Calculations on 3-hexyne adsorbed on dried amorphous SiO2, with strained, exposed Si and 1.4 free OH per nm² (coverage 0.69 per nm², reacted: 1 of its C on 1 Si, 1 of its C on 1 O, inserted into a surface bond, and in the surface 1 Si-O bond opened) with r²SCAN+rVV10 (remark: this method missed its lab check; one small patch, and a learned potential made the glass; the surface is metastable, as it has a lower form; other products may be lower) yield an energy change on reactive adsorption of the gas-phase molecule (negative if exothermic) of -2.05 eV.
With HSE06-D3//r²SCAN+rVV10, we obtain for CF3 adsorbed on Si(100)-(2×1), with one H on each dimer atom (coverage 0.85 per nm², reacted: split into CF2 (on Si) and F (on Si), 1 C-F bond opened) (remark: not checked against measurements; other products may be lower) an energy change on reactive adsorption of the gas-phase molecule (negative if exothermic) of -1.51 eV.